TaSi2 (P6222), Au migration by the interstitial mechanism by optB86b-vdW on r²SCAN geometries (remark: not checked against measurements) => migration energy along [100] 1.10 eV, barrier to long-range 3D migration 1.10 eV, highest saddle-point energy along the Au diffusion path relative to bulk Au 5.62 eV
amorphous InGaZnO$_4$ quenched at 270 K/ps, O atom (bonded to 1 In, 1 Ga and 1 Zn; 2.61 Å from the defect) at an O vacancy holding one H (charge +1; as H on metal; the missing O was bonded to 1 In, 1 Ga and 1 Zn; nearest metals Ga at 1.8 Å, Zn at 1.9 Å, In at 2.2 Å, Zn at 3.2 Å and Ga at 3.2 Å) by DFT-r2SCAN (remark: not checked against measurements; a learned potential made the glass; without the cell's charged background, about 0.2 eV higher per unit of positive charge; with the core hole its sign may differ) => O 1s BE shift (initial state only) vs. mean O BE of the defect-free film -0.10 eV, O 1s binding energy shift in the initial-state approximation, relative to the same atom without the defect 0.44 eV
bare NiAl(110) surface, surface Ni atom (bonded to H, 6 Al and 4 Ni; 0.1 Å below the adsorbate-free surface's top heavy atom; one of 2 alike) beside adsorbed atomic H, surface concentration Γ = 1.08 nm⁻² by PBEsol ΔSCF on r²SCAN+rVV10 geometries (remark: its lab check passed, but had no case like this) => Fermi-referenced Ni 2p3/2 XPS binding energy calibrated to a single measured peak 852.72 eV, ΔBE(Ni 2p3/2) vs. the substrate peak -0.15 eV
Al$_3$B$_2$Ru$_4$ (#123), at the r2SCAN equilibrium geometry by r²SCAN + spin-orbit coupling => resistivity–mean free path product for transport along a, constant-λ approximation 30.8 ×10⁻¹⁶ Ω m², resistivity–mean free path product for transport along c, constant-λ approximation 14.3 ×10⁻¹⁶ Ω m², constant-mean-free-path ρλ (harmonic mean over the three principal axes) 22.2 ×10⁻¹⁶ Ω m²
surface reaction NH$_3$(ads) + I(ads) → NH$_2$(ads) + HI(ads) on Ru(0001) by harmonic transition-state theory on rev-vdW-DF2 (remark: this method missed its lab check on barriers; only an estimate, as no saddle converged) => 200 °C forward rate constant per site at unit coverages, log10(k/s⁻¹) -9.4, 300 °C forward rate constant per site at unit coverages, log10(k/s⁻¹) -5.7, 400 °C forward rate constant per site at unit coverages, log10(k/s⁻¹) -3.1, 300 °C reverse rate constant per site at unit coverages, log10(k/s⁻¹) 12.5
amorphous In-Ga-Zn-O (In:Ga:Zn = 3:1:1), In atom (bonded to 5 O; 3.50 Å from the defect) at an O vacancy holding two H (charge 0; as two H on metals; the missing O was bonded to 1 In and 3 Zn; nearest metals Zn at 1.9 Å, Zn at 2.1 Å, In at 2.1 Å, Zn at 2.8 Å and Zn at 3.3 Å) by DFT-r2SCAN (remark: not checked against measurements; a learned potential made the glass; with the core hole its sign may differ) => In 1s BE shift (initial state only) vs. mean In BE of the defect-free film 0.28 eV, In 1s binding energy shift in the initial-state approximation, relative to the same atom without the defect -0.09 eV
gas-phase dissociative electron attachment e⁻ + Se(NH2)(OiPr) → Se(OiPr)⁻ + NH2 by B2GP-PLYP-D3(BJ)//ωB97X-D3(BJ) (remark: not checked against measurements) => thermochemical onset at 0 K 0.72 eV
hydroxylated monoclinic ZrO$_2$($\bar{1}$11) surface (4.5 bridging OH/nm²), C atom (in C7H11HfN; bonded to 3 H and N; one of 2 alike) of the adsorbed product of the step O-H* + O-Hf(C5H5)(NMe2)2* → (O)2Hf(C5H5)(NMe2)* + HNMe2 (earlier: HfCp(NMe2)3 binds at O-H and loses NMe2 as HNMe2), surface concentration Γ = 0.75 nm⁻² by HSE06 ΔSCF on r²SCAN+rVV10 geometries (remark: its lab check passed, but had no case like this; the product may have lower forms) => C 1s core ionization energy (relative to the vacuum level of the surface with no adsorbate, calibrated using one experimental peak) 290.25 eV
an isolated pair of neutral Li and Fe atoms, lowest electronic state found, head-on collision, by centre-of-mass energy by scalar-relativistic CCSD(T) (remark: not checked against measurements) => r$_{min}$ at 1 eV 1.616 Å, r$_{min}$ at 3 eV 1.374 Å, r$_{min}$ at 10 eV 1.078 Å, r$_{min}$ at 30 eV 0.843 Å, r$_{min}$ at 100 eV 0.611 Å, r$_{min}$ at 300 eV 0.4164 Å
SiH2Cl2 adsorbed on Si-terminated MnP-type RhSi(011) (axes b < a < c) by optB88-vdW//rev-vdW-DF2 (remark: the same calculation in rev-vdW-DF2 missed its lab check on binding energies; some starts fell apart, so it may be short-lived) => free energy of adsorption with harmonic vibrational contributions at 200 °C and 10 Pa 0.61 eV, free energy of adsorption with harmonic vibrational contributions at 300 °C and 10 Pa 0.84 eV, free energy of adsorption with harmonic vibrational contributions at 400 °C and 10 Pa 1.06 eV
Al$_2$Cu (#140), V_Cu-V_Al divacancy by PBEsol + transition-state theory with r²SCAN vibrations (remark: the same calculation in r2SCAN missed its lab check on diffusion in compounds; a lower path may exist) => log10 of the basal-plane defect diffusion coefficient in cm²/s at 300 °C -9.2
m-Hf$_{0.5}$Zr$_{0.5}$O$_2$ (001) slab in vacuum (P21/c, 6 cation layers), alternating Hf/Zr layers, coverage of 1 H$_2$O per 27 Å² surface cell on each side by r²SCAN+rVV10 (remark: not checked against measurements; sensitive to the arrangement of H) => mean cation–O bond length for 2-coordinate O on the lower-vacuum-level side 1.99 Å, average QTAIM atomic charge of O coordinated to 2 cations at the surface with the lower vacuum level -1.24 e, mean cation–O bond length for 3-coordinate O on the lower-vacuum-level side 2.11 Å, average QTAIM atomic charge of O coordinated to 3 cations at the surface with the lower vacuum level -1.32 e, average bond length d of OH with 2 cation neighbors on the lower-vacuum-level side 2.17 Å, mean q$_{Bader}$ of OH bound to 2 cations (face with lower E$_{vac}$) -0.68 e
low-cristobalite SiO$_2$ (101) facet terminated by single silanols at 4.9/nm², C atom (bonded to 3 H and N; one of 2 alike) of intact adsorbed AlH3(NEtMe2), surface concentration Γ = 0.61 nm⁻² by HSE06 ΔSCF on r²SCAN+rVV10 geometries (remark: its lab check passed, but had no case like this) => C 1s core ionization energy (relative to the vacuum level of the surface with no adsorbate, calibrated using one experimental peak) 291.69 eV
[Cu(CH$_5$N)(H$_2$O)$_3$]+ (solvent: water), roughly seesaw, singlet, ligand bound by 1 amine N; ligand, in any protonation state: methylamine by ωB97M-V/SMD//B3LYP-D4 with no outer waters => ligand amine N–Cu Wiberg bond order 0.24, smallest Cu–O(water) Wiberg bond index (WBI) 0.06, largest Cu–O(water) Wiberg bond index 0.15
gaseous WHF2, name: difluorohydridotungsten by CCSD(T)//ωB97X-D3(BJ) (remark: not checked against measurements; a ground state's spin is unsure) => IP_vert 8.66 eV, first adiabatic ionization energy 8.19 eV, EA_v 0.97 eV, electron affinity (adiabatic) 1.23 eV, vertical photodetachment energy of the anion 1.69 eV
amorphous In-Ga-Zn-O (In:Ga:Zn = 1:2:1), O atom (neighbours Ga at 1.86 Å (which has 5 O), In at 2.08 Å (5 O), In at 2.08 Å (5 O)), quenched sample no. 2, free of defects by HSE06 ΔSCF on r²SCAN geometries (remark: not checked against measurements; a learned potential made the glass) => O 1s XPS binding energy shift vs. the mean over O atoms in the defect-free film -0.37 eV
reaction TaO$_2$Br(g) + e⁻ → TaOBr⁻(g) + O(g) by CCSD(T)//ωB97X-D3(BJ) (remark: not checked against measurements) => thermochemical onset at 0 K 5.03 eV
5-layer stack of WS2 in AbA CaC AbA BaB AbA stacking, stacking order: bottom → top, anions: uppercase by rev-vdW-DF2 with spin-orbit coupling (remark: not checked against measurements) => average electrostatic potential at the atoms of layer 2 relative to those of layer 1 (layers numbered from the bottom) 68.0 mV, average electrostatic potential at the atoms of layer 3 relative to those of layer 2 (layers numbered from the bottom) -60.3 mV, average electrostatic potential at the atoms of layer 4 relative to those of layer 3 (layers numbered from the bottom) -1.0 mV, average electrostatic potential at the atoms of layer 5 relative to those of layer 4 (layers numbered from the bottom) -8.2 mV
interstitial N$_2$ molecule in amorphous In-Ga-Zn oxide (In:Ga:Zn = 2:3:1), site next to a void, relaxing at q = 0 to an N$_2$ molecule with one N–Zn bond of 2.23 Å and no metal bond on the other N, Fermi level at the CBM, referenced to gas-phase N$_2$ by DD-PBE0 (remark: a learned potential made the glass; not checked against measurements; without dispersion; one site in one model) => formation energy of the defect in the 0 charge state 2.25 eV
gas-phase reaction SnF4 → SnF3 + F by PBE0-D3(BJ) => R(Sn-F_LG) in the reactant, LG = leaving group 1.879 Å, total bond order to the leaving ligand (Wiberg-Mayer analysis) 0.66, relaxed stretching force constant of the bond being broken 444 N/m, sum of Bader atomic charges over the leaving ligand in the reactant -0.68 e, electronic dissociation energy to frozen fragments 441 kJ/mol
polar orthorhombic (Pca21) Hf$_{0.5}$Zr$_{0.5}$O$_2$ with Mg on 3.12% of the cation sites and W on 3.12% of the cation sites, zero pressure, one Hf$_{15}$Zr$_{15}$MgWO$_{64}$ SQS by DFT-HSE06 (remark: not checked against measurements) => lattice parameter a 5.256 Å, cell length b 5.037 Å, unit-cell dimension along the c axis 5.068 Å
Ge (#227), ordered substitutional alloy with B occupying 1/16 of the Ge sites, modeled as electrically neutral Ge$_{15}$B in a F$\bar{4}$3m cell by DFT-r2SCAN => mean a-axis lattice parameter in terms of the host cell 5.568 Å, (V$_{alloy}$ − V$_{host}$) per B atom -21.5 Å3
aqueous [MoF6]³⁻, octahedral, quartet by B3LYP-D4/C-PCM with no outer waters => harmonic wavenumber of the highest-frequency mode 466 cm⁻¹
the aqueous cleavage of the Si-N bond of Si(OSiH3)2(NH2)-NHSiH3 (a cluster model of silicon oxynitride) by H3PO4, 3 further explicit waters, etchant at 1 mol/L, associative path by ωB97M-V/SMD//B3LYP-D4 (remark: this method missed its lab check; probably overstates the barrier, as another protonated group would leave first; ωB97M-V's Si-N barriers are far below those from measured etch rates) => effective activation Gibbs energy at 25 °C (maximum rise above the lowest preceding minimum, reactants included) 23.8 kJ/mol, base-10 logarithm of the per-bond Eyring rate in s⁻¹ at 25 °C and an etchant concentration of 1 mol L⁻¹ 8.6
vacuum-separated HfO$_2$ (001) slab containing 2 cation planes and constructed from the tetragonal structure (space group P42/nmc), indexed with a = 3.6 Å, b = 3.6 Å, c = 5.2 Å, coverage of 2 H$_2$O per 25 Å² on each surface by one-shot HSE06 on r²SCAN+rVV10 orbitals and geometries (remark: not checked against measurements; the film left that phase as it relaxed, and what it became depends on the search) => surface excess energy per unit area relative to the parent crystal and gaseous H$_2$O at 0 K, averaged over both sides -0.075 J/m2, energy measured from the monoclinic (P21/c) bulk and a reservoir of free H$_2$O at 0 K 96.1 meV per cation
180° ferroelectric domain wall lying in the (21$\bar{3}$0) plane of wurtzite Al$_{0.500}$Ga$_{0.500}$N, an IDB* broken by a kink at every 2.5 cells, which steps forward by shifting these kinks along, for one random draw of 216 sites with no configurational averaging by r²SCAN+rVV10 => single-domain lattice parameter a 3.138 Å, cell length c (monodomain) 5.083 Å
CoSi$_2$ (#225), CaF2 prototype, tensile axis ∥ [100], constant hydrostatic P = 4 GPa, other σ$_{ij}$ relaxed, σ = ε = 0 under pressure alone by RPBE (remark: not checked against measurements; in r2SCAN an instability sets in before the peak) => ideal tensile strength (ITS, first local maximum in true stress) 39.0 GPa, critical engineering strain ε$_c$ at peak tensile stress 60 %
diamond cubic Si (#227), manganese in an interstitial position (Mn$_{i}$), charge +1, spin 2, about C3v symmetry, nucleus: Si with 4 Si at 2.35 to 2.36 Å, 4.53 Å from the atom with the most spin, mean of 6 alike by DD-PBE0 on HSE06 geometries => spin-up minus spin-down electron count in the atom's Voronoi cell 0.004 electrons
gas-phase dissociative ionization e⁻ + TiF(NMe2) → Ti(NMe2) + F⁺ + 2 e⁻ by ωB97M-V//ωB97X-D3(BJ) (remark: not checked against measurements; a ground state's spin is unsure) => thermochemical onset at 0 K 23.93 eV
B2 ScPt (Pm-3m), r2SCAN structure by DFT-PBEsol (remark: the lattice has imaginary phonons at 295 K in one or more functionals) => ⟨v$_F$⟩ 7.78 ×10⁵ m/s
AlMe2Cl adsorbed on hydroxylated wurtzite ZnO(0001), with 5.6 bridging OH per nm², coverage 0.92 per nm², reacted: split into AlC2H6 (on O) and Cl (on Zn), 1 Al-Cl bond opened by ωB97M-V//r²SCAN+rVV10 (remark: not checked against measurements; the slab has an unscreened polarization field; counts from the monomer, though the vapour can be largely dimers; other products may be lower) => reactive chemisorption energy, gas-phase reference (negative = exothermic) -3.93 eV
thiophene adsorbed on bare W(110), coverage 0.88 per nm², reacted: split into C4H4 (on W) and S (on W), 2 S-C bonds opened by rev-vdW-DF2 (remark: the same calculation in r2SCAN+rVV10 missed its lab check; other products may be lower) => reactive chemisorption energy, gas-phase reference (negative = exothermic) -5.34 eV